DFT results

Task: estimate the DFT-HSE06 result for Cl on O's site in amorphous In-Ga-Zn oxide (In:Ga:Zn = 5:1:3) (remark: a learned potential made the glass; not checked against measurements; a lower hop is often missed; one hop doesn't show how mobile it is).
Answer: spread (standard deviation) across sites of the lowest one-hop diffusion barrier of Cl, charge +1 0.71 eV